Computed values

According to r²SCAN ΔSCF, a Ga atom (neighbours O at 1.87, 1.88 and 1.91 Å; H at 1.52 Å; nearest metal Ga at 2.89 Å; 1.52 Å from the defect) at interstitial H (charge -1; as H on metal; nearest metals Ga at 1.5 Å, Zn at 2.5 Å, In at 2.6 Å, Zn at 2.9 Å and In at 3.3 Å) in amorphous InGaZnO4 cooled from the melt at 270 K/ps (remark: not checked against measurements; a learned potential made the glass; usually not the lowest form at this charge; without the cell's charged background, about 0.2 eV higher per unit of positive charge) has a Ga 2p core-level binding energy shift relative to the Ga average in the defect-free film of -0.15 eV.